Computed values

gaseous HfMe(NMe2)2⁺, cation of: bis(dimethylamido)(methyl)hafnium | ωB97M-V//ωB97X-D3(BJ) | GS spin multiplicity 1
gaseous InMe(SiH3)⁻, anion of: methyl(silyl)indium | ωB97M-V//ωB97X-D3(BJ) | GS spin multiplicity 1
gaseous VH⁻, anion of: vanadium monohydride | ωB97M-V//ωB97X-D3(BJ) | GS spin multiplicity 4
gaseous Fe(C6H6)⁻, anion of: (benzene)iron | ωB97M-V//ωB97X-D3(BJ) (remark: a ground state's spin is unsure; spin-contaminated) | GS spin multiplicity 4
gaseous RuI2(CO)4⁺, rearranged, cation of: tetracarbonyldiiodoruthenium | ωB97M-V//ωB97X-D3(BJ) | GS spin multiplicity 2
gaseous TaH2Cp2 | ωB97M-V//ωB97X-D3(BJ) | GS spin multiplicity 2
gaseous InMe(OiPr)⁻, anion of: isopropoxo(methyl)indium | ωB97M-V//ωB97X-D3(BJ) | GS spin multiplicity 1
gaseous MoMeF4⁻, anion of: tetrafluoro(methyl)molybdenum | ωB97M-V//ωB97X-D3(BJ) | GS spin multiplicity 3
gaseous InCl(NH2)⁺, cation of: amidochloroindium | ωB97M-V//ωB97X-D3(BJ) | GS spin multiplicity 1
gaseous RhOCl2⁺, cation of: dichlorooxorhodium | ωB97M-V//ωB97X-D3(BJ) (remark: a ground state's spin is unsure) | GS spin multiplicity 3
gaseous TiCl(OMe)⁺, cation of: chloro(methoxo)titanium | ωB97M-V//ωB97X-D3(BJ) | GS spin multiplicity 2
gaseous NiO⁺, cation of: nickel monoxide | ωB97M-V//ωB97X-D3(BJ) | GS spin multiplicity 4
gaseous Ta(NH2)3⁻, anion of: triamidotantalum | ωB97M-V//ωB97X-D3(BJ) (remark: more diffuse functions might bind the anion more; the ion is at best metastable) | GS spin multiplicity 2
gaseous RuF6⁻, anion of: ruthenium hexafluoride | ωB97M-V//ωB97X-D3(BJ) | GS spin multiplicity 4
gaseous Pb(NEtMe)2 | ωB97M-V//PBE0-D3(BJ) | multiplicity of the most stable spin state 1
gaseous Cu(NH3)⁻, anion of: amminecopper | ωB97M-V//ωB97X-D3(BJ) (remark: the ion is at best metastable) | GS spin multiplicity 1